* As1 Ga4 In2 N4 Sb1 [C2, #5]: HSE06 (remark: doubtful: the cell and its end members may not have kept one structure) E_mix (ref. InGa₂N₂As and InGa₂N₂Sb, both Imm2) 19.29 meV per atom